At the r2SCAN level, brannerite-type ThTi$_2$O$_6$ shows an aa component of the lattice thermal conductivity tensor at 300 K (BTE with r2SCAN force constants) of 2.91 W/mK, a κ$_L$ along b at 300 K (r2SCAN, phonon BTE) of 4.80 W/mK, a lattice thermal conductivity along the c axis at 300 K (BTE, r2SCAN) of 2.63 W/mK, a r2SCAN BTE mean free path Λ$_{50}$ at 50% thermal conductivity accumulation at 300 K of 14.2 nm, a mean κ$_{lat}$ at 300 K with no phonon–isotope scattering (r2SCAN phonon BTE) of 3.64 W/mK and a r2SCAN BTE 4ph share of heat-carrying phonon scattering at T = 300 K of 14.9 %. According to r2SCAN, GaGeO$_3$ (P$\bar{3}$1m, No. 162) has an aa component of the lattice thermal conductivity tensor at 300 K (BTE with r2SCAN force constants) of 29.98 W/mK, a κ$_L$ along b at 300 K (r2SCAN, phonon BTE) of 29.98 W/mK, a lattice thermal conductivity along the c axis at 300 K (BTE, r2SCAN) of 20.09 W/mK, a r2SCAN BTE mean free path Λ$_{50}$ at 50% thermal conductivity accumulation at 300 K of 185.7 nm, a mean κ$_{lat}$ at 300 K with no phonon–isotope scattering (r2SCAN phonon BTE) of 27.21 W/mK and a r2SCAN BTE 4ph share of heat-carrying phonon scattering at T = 300 K of 3.1 %. At the r2SCAN level, Li$_2$HgSiSe$_4$ (I$\bar{4}$2m, No. 121) shows an aa component of the lattice thermal conductivity tensor at 300 K (BTE with r2SCAN force constants) of 2.24 W/mK, a κ$_L$ along b at 300 K (r2SCAN, phonon BTE) of 2.24 W/mK, a lattice thermal conductivity along the c axis at 300 K (BTE, r2SCAN) of 1.70 W/mK, a r2SCAN BTE mean free path Λ$_{50}$ at 50% thermal conductivity accumulation at 300 K of 26.6 nm, a mean κ$_{lat}$ at 300 K with no phonon–isotope scattering (r2SCAN phonon BTE) of 2.10 W/mK and a r2SCAN BTE 4ph share of heat-carrying phonon scattering at T = 300 K of 22.8 %. According to r2SCAN+rVV10, RbCaAs (P4/nmm, No. 129) has an aa component of the lattice thermal conductivity tensor at 300 K (BTE with r2SCAN force constants) of 2.23 W/mK, a κ$_L$ along b at 300 K (r2SCAN, phonon BTE) of 2.23 W/mK, a lattice thermal conductivity along the c axis at 300 K (BTE, r2SCAN) of 1.04 W/mK, a r2SCAN BTE mean free path Λ$_{50}$ at 50% thermal conductivity accumulation at 300 K of 5.5 nm, a mean κ$_{lat}$ at 300 K with no phonon–isotope scattering (r2SCAN phonon BTE) of 1.86 W/mK and a r2SCAN BTE 4ph share of heat-carrying phonon scattering at T = 300 K of 16.1 %. Measurements on MgTiO3 (R-3) find a thermal conductivity of 7.53 W/(m K) (commercial dielectric ceramic grade) and a thermal conductivity of 6.7 W/(m K) (ceramic, 298 K, 1.7% porosity). At the r2SCAN level, ilmenite MgTiO$_3$ shows an aa component of the lattice thermal conductivity tensor at 300 K (BTE with r2SCAN force constants) of 12.30 W/mK, a κ$_L$ along b at 300 K (r2SCAN, phonon BTE) of 12.30 W/mK, a lattice thermal conductivity along the c axis at 300 K (BTE, r2SCAN) of 11.35 W/mK, a r2SCAN BTE mean free path Λ$_{50}$ at 50% thermal conductivity accumulation at 300 K of 47.8 nm, a mean κ$_{lat}$ at 300 K with no phonon–isotope scattering (r2SCAN phonon BTE) of 12.12 W/mK and a r2SCAN BTE 4ph share of heat-carrying phonon scattering at T = 300 K of 4.3 %. At the r2SCAN+rVV10 level, Ag2ZnSiTe4 (I-42m) shows an aa component of the lattice thermal conductivity tensor at 300 K (BTE with r2SCAN force constants) of 1.38 W/mK, a κ$_L$ along b at 300 K (r2SCAN, phonon BTE) of 1.38 W/mK, a lattice thermal conductivity along the c axis at 300 K (BTE, r2SCAN) of 0.92 W/mK, a r2SCAN BTE mean free path Λ$_{50}$ at 50% thermal conductivity accumulation at 300 K of 14.0 nm, a mean κ$_{lat}$ at 300 K with no phonon–isotope scattering (r2SCAN phonon BTE) of 1.25 W/mK and a r2SCAN BTE 4ph share of heat-carrying phonon scattering at T = 300 K of 22.3 %. At the r2SCAN+rVV10 level, Y$_3$BiS$_6$ (P2$_1$/m, No. 11) shows an aa component of the lattice thermal conductivity tensor at 300 K (BTE with r2SCAN force constants) of 0.68 W/mK, a κ$_L$ along b at 300 K (r2SCAN, phonon BTE) of 1.90 W/mK, a lattice thermal conductivity along the c axis at 300 K (BTE, r2SCAN) of 0.97 W/mK, a r2SCAN BTE mean free path Λ$_{50}$ at 50% thermal conductivity accumulation at 300 K of 4.5 nm, a mean κ$_{lat}$ at 300 K with no phonon–isotope scattering (r2SCAN phonon BTE) of 1.19 W/mK and a r2SCAN BTE 4ph share of heat-carrying phonon scattering at T = 300 K of 11.9 %. According to r2SCAN+rVV10, AgCu$_2$AsTe$_4$ (I$\bar{4}$2m, No. 121) (remark: without scattering by electrons) has an aa component of the lattice thermal conductivity tensor at 300 K (BTE with r2SCAN force constants) of 2.77 W/mK, a κ$_L$ along b at 300 K (r2SCAN, phonon BTE) of 2.77 W/mK, a lattice thermal conductivity along the c axis at 300 K (BTE, r2SCAN) of 1.95 W/mK, a mean κ$_{lat}$ at 300 K with no phonon–isotope scattering (r2SCAN phonon BTE) of 2.52 W/mK and a phonon thermal conductivity κ$_{ph}$ in the direction where it is highest, from the Boltzmann equation with r2SCAN at 300 K of 2.77 W/mK.